DFT results

ωB97M-V//ωB97X-D3(BJ) predicts that the gas-phase dissociation HfCpMe2⁺ → HfCpMe + CH3⁺ (remark: not checked against measurements; spin-contaminated) has an energy of dissociation at 0 K of 6.90 eV.

ωB97M-V//ωB97X-D3(BJ) predicts that the gas-phase dissociation Co(NMe2)2⁺ → Co(NMe2) + NMe2⁺ (remark: not checked against measurements; a ground state's spin is unsure; spin-contaminated; the ion is taken intact, though it has a lower isomer) has an energy of dissociation at 0 K of 4.83 eV.

ωB97M-V//ωB97X-D3(BJ) gives the gas-phase dissociation Hguan⁺ → CH3CHNC(N(CH3)2)NHCH(CH3)2⁺ + CH3 (parent molecule: N,N'-diisopropyl-N'',N''-dimethylguanidine) (remark: not checked against measurements) an energy of dissociation at 0 K of 0.69 eV.

ωB97M-V//ωB97X-D3(BJ) predicts that SeOF$_{3}$⁻(g) → SeF$_{3}$(g) + O⁻(g) (remark: not checked against measurements) has an energy of dissociation at 0 K of 6.25 eV.

ωB97M-V//ωB97X-D3(BJ) gives the gas-phase dissociation SnMe3(OSiMe3)⁺ → SnMe3⁺ + OSiMe3 (remark: not checked against measurements) an energy of dissociation at 0 K of 2.01 eV.

ωB97M-V//ωB97X-D3(BJ) gives the gas-phase dissociation CF3OCF=CF2⁺ → CF2CFO + CF3⁺ (parent molecule: perfluoro(methyl vinyl ether)) (remark: not checked against measurements) an energy of dissociation at 0 K of 1.91 eV.

ωB97M-V//ωB97X-D3(BJ) gives the gas-phase dissociation Hf(vinyl)Cl3⁺ → Hf(vinyl)Cl2 + Cl⁺ (remark: not checked against measurements) an energy of dissociation at 0 K of 8.79 eV.

ωB97M-V//ωB97X-D3(BJ) predicts that OH⁻ loss from CoF(OH)⁻ to form CoF in the gas phase (remark: not checked against measurements; a ground state's spin is unsure; spin-contaminated) has an energy of dissociation at 0 K of 4.12 eV.

ωB97M-V//ωB97X-D3(BJ) predicts that gas-phase fragmentation of the AlHF$_{2}$⁻ anion to AlF$_{2}$⁻ and atomic hydrogen (remark: not checked against measurements) has an energy of dissociation at 0 K of 2.02 eV.

ωB97M-V//ωB97X-D3(BJ) predicts that the dissociation of gas-phase CHBrI⁺ into CHI⁺ and Br (remark: not checked against measurements) has an energy of dissociation at 0 K of 3.70 eV.

ωB97M-V//ωB97X-D3(BJ) predicts that the dissociation of gas-phase C$_{6}$F$_{6}$⁺ into C$_{6}$F$_{5}$⁺ and F (parent molecule: hexafluorobenzene) (remark: not checked against measurements; a ground state's spin is unsure; spin-contaminated) has an energy of dissociation at 0 K of 5.26 eV.

ωB97M-V//ωB97X-D3(BJ) predicts that the gas-phase dissociation RhCp(CO)(NCMe)⁺ → RhCp(CO) + MeCN⁺ (NCMe: acetonitrile) (remark: not checked against measurements; a ground state's spin is unsure) has an energy of dissociation at 0 K of 7.11 eV.

ωB97M-V//ωB97X-D3(BJ) gives the gas-phase dissociation Si(vinyl)F3⁻ → SiF3⁻ + C2H3 (remark: not checked against measurements; the ion is at best metastable; a dipole-bound anion wouldn't show in this basis) an energy of dissociation at 0 K of 2.04 eV.

ωB97M-V//ωB97X-D3(BJ) gives the gas-phase dissociation WCl5(OiPr)⁻ → WCl5 + OiPr⁻ (remark: not checked against measurements; far from the other functionals) an energy of dissociation at 0 K of 5.00 eV.

ωB97M-V//ωB97X-D3(BJ) gives the gas-phase dissociation TiCl3(OMe)⁺ → TiCl2(OMe) + Cl⁺ (remark: not checked against measurements) an energy of dissociation at 0 K of 6.06 eV.

ωB97M-V//ωB97X-D3(BJ) predicts that the gas-phase dissociation GaMe(O2CH)⁻ → Ga(O2CH) + CH3⁻ (remark: not checked against measurements) has an energy of dissociation at 0 K of 2.61 eV.

ωB97M-V//ωB97X-D3(BJ) predicts that SnCl$_{3}$Br⁻(g) → SnCl$_{3}$(g) + Br⁻(g) (remark: not checked against measurements) has an energy of dissociation at 0 K of 2.23 eV.

ωB97M-V//ωB97X-D3(BJ) gives the gas-phase dissociation Te(OH)(OiPr)⁻ → Te(OH)⁻ + OiPr (remark: not checked against measurements) an energy of dissociation at 0 K of 1.73 eV.

ωB97M-V//ωB97X-D3(BJ) gives the gas-phase dissociation GaH(NMe2)⁻ → GaH + NMe2⁻ (remark: not checked against measurements) an energy of dissociation at 0 K of 2.43 eV.

ωB97M-V//ωB97X-D3(BJ) predicts that gas-phase fragmentation of the InCl$_{2}$(OH)⁻ anion to InCl$_{2}$⁻ and neutral OH (remark: not checked against measurements) has an energy of dissociation at 0 K of 2.26 eV.

ωB97M-V//ωB97X-D3(BJ) predicts that the gas-phase dissociation C3F6⁻ → CF3CFCF⁻ + F (parent molecule: hexafluoropropene) (remark: not checked against measurements) has an energy of dissociation at 0 K of 2.92 eV.

ωB97M-V//ωB97X-D3(BJ) gives the gas-phase dissociation SnH3⁺ → SnH2⁺ (as loosely held pieces) + H (remark: not checked against measurements) an energy of dissociation at 0 K of 2.19 eV.

ωB97M-V//ωB97X-D3(BJ) predicts that the gas-phase dissociation W(C2Me2)(CO)4⁺ → W(CO)4 + MeC≡CMe⁺ (C2Me2: 2-butyne) (remark: not checked against measurements) has an energy of dissociation at 0 K of 4.60 eV.

ωB97M-V//ωB97X-D3(BJ) predicts that SnCl$_{2}$Br⁻(g) → SnClBr(g) + Cl⁻(g) (remark: not checked against measurements) has an energy of dissociation at 0 K of 2.38 eV.

ωB97M-V//ωB97X-D3(BJ) predicts that the gas-phase dissociation GeHMe⁺ → GeH + CH3⁺ (remark: not checked against measurements) has an energy of dissociation at 0 K of 4.08 eV.

ωB97M-V//ωB97X-D3(BJ) gives the gas-phase dissociation Mo(NtBu)(NMe2)⁻ → Mo(NMe2)⁻ + NtBu (remark: not checked against measurements) an energy of dissociation at 0 K of 4.82 eV.

ωB97M-V//ωB97X-D3(BJ) predicts that the gas-phase dissociation MgH(NH2)⁻ → MgH + NH2⁻ (remark: not checked against measurements; the ion is at best metastable) has an energy of dissociation at 0 K of 3.00 eV.

ωB97M-V//ωB97X-D3(BJ) gives the dissociation of gaseous SiHFBrI⁺ into SiFBrI and H⁺ (remark: not checked against measurements) an energy of dissociation at 0 K of 7.40 eV.

ωB97M-V//ωB97X-D3(BJ) gives the dissociation of gaseous GeH$_{3}$Br⁺ into GeH$_{3}$ and Br⁺ (remark: not checked against measurements) an energy of dissociation at 0 K of 4.98 eV.

ωB97M-V//ωB97X-D3(BJ) gives the gas-phase dissociation ScCl3(NCMe)⁺ → ScCl2(NCMe)⁺ + Cl (NCMe: acetonitrile) (remark: not checked against measurements) an energy of dissociation at 0 K of 1.26 eV.

ωB97M-V//ωB97X-D3(BJ) gives the gas-phase dissociation NiCl2(NH3)⁺ → NiCl2⁺ + NH3 (remark: not checked against measurements; a ground state's spin is unsure; spin-contaminated) an energy of dissociation at 0 K of 2.69 eV.

ωB97M-V//ωB97X-D3(BJ) predicts that the gas-phase dissociation CoCp(CNMe)⁻ → CoCp⁻ + CNMe (CNMe: methyl isocyanide) (remark: not checked against measurements; spin-contaminated; a structure keeps a stray imaginary mode) has an energy of dissociation at 0 K of 1.64 eV.